Computed values

CsLiAu2S2 (C2/m) by PBE (remark: doubtful: the cell and its end members may not have kept one structure) → alloy formation enthalpy from the P-3m1 parent compounds CsLi3S2 and CsAu3S2 -80.75 meV per atom